Calculated properties

MgCu2Zn4 in I4/mmm
functional: PET-OMAD-S (machine-learned potential)
bulk modulus: 95 GPa

Al3PAsSb in Cm
functional: r2SCANh
volume: 24 Å³ per atom

LiHgBiF6 in P3
functional: optB88-vdW
volume: 13 Å³ per atom

Pb2Ge3SeTe4 in Imm2
functional: LDA
hole mass (harmonic mean over directions): 0.251 m_e

Ti2Pt2NiCuAl2 in P-4m2, pressurized to 10 GPa
functional: optB86b-vdW
calculated band gap: 0.0 eV

BaHfP2O8 in P-3m1, (0001) in-plane biaxial strain of +0.75%
functional: MACE-MPA-0 (machine-learned potential)
energy relative to the unstrained cell: 1.123 meV/atom
mean in-plane stress, positive in tension: 1.519 GPa

LiICl2 in P63/mmc
functional: PET-OMAD-S+D3(BJ) (machine-learned potential)
lowest optical phonon at the zone centre (negative if imaginary): 13.51 cm⁻¹

InSnSb in P63mc, +2.4% uniaxial strain along [0001]
functional: PET-OMAD-S (machine-learned potential)
remark: without LO-TO splitting
highest zone-center phonon frequency: 131 cm⁻¹

B3PAsSb in Imm2, pressurized to 3 GPa
functional: B1WC
calculated smallest direct gap: 1.347 eV

Rh3Sn in Pm-3m
functional: r2SCAN
density: 11.75 g/cm³
mean distance to the nearest neighbour: 2.774 Å
lattice constant a: 3.923 Å
mean distance from the Rh site to its 12 nearest neighbours: 2.774 Å

Li3N in Pm-3m, -1% [001] uniaxial strain
functional: WC
calculated smallest direct gap: 1.549 eV

Si6C3SnGe2 in Fmm2
functional: PBEsol
formation energy: 0.4 eV per atom

BaAl2AuZn in I4mm
functional: r2SCAN
resistivity at 300 K: 42 μΩ cm

LiMg2AlO4 in I-42m
functional: r2SCAN
mean electron effective mass: 0.41 electron masses

Ca4La3YZn4 in Cm
functional: PBEsol
remark: doubtful: it relaxed to a cell whose proportions differ from the given one's by over 8%
calculated band gap: 0.0 eV

Sc5Rh in C2/m
functional: r2SCAN+D3(BJ)
formation energy: -0.3 eV per atom

TiCu2Al in Fm-3m, +1% biaxial strain in the (110) plane
functional: EAM (force field)
energy relative to the unstrained cell: 1.121 meV/atom
mean in-plane stress, positive in tension: 1.184 GPa

LaYBi in Fmmm
functional: TM
calculated band gap: 0.0 eV

MnFeInGa in Pmmm, (010) in-plane biaxial strain of -1%
functional: LAK
calculated band gap: 0.0 eV

VSi2C3 in P3m1
functional: HSE06
lowest optical phonon at the zone centre (negative if imaginary): 124.5 cm⁻¹

Er3InO in Pm-3m
functional: r2SCAN
net magnetic moment: 1.6 μB per atom

ScNb3Zr2 in P-62m
functional: LDA
density of states within about 0.2 eV of the Fermi level: 1.272 states/eV per atom

ZnGeTeO6 in P312
functional: PBEsol
bulk modulus: 145 GPa

Rb2InBiCl6 in R3
functional: PET-MAD-S 1.6 (machine-learned potential)
bulk modulus: 16 GPa